Q: What does ωB97X-D3(BJ) give for the reactant complex of the gas-phase ligand exchange ZrH2Cl2 + BH3 → ZrH3Cl + BH2Cl (singlet)?
A: The interatomic distance R(Zr-Cl) for the bond cleaved during the reaction is 2.33 Å, the MBO(Zr–Cl) for the bond broken during the reaction is 1.12, the interatomic distance R(B-H) for the bond cleaved during the reaction is 1.25 Å, the MBO(B–H) for the bond broken during the reaction is 0.71, the Zr–H distance (bond formed in the reaction) is 2.10 Å and the Mayer bond order of the Zr–H bond formed in the reaction is 0.26.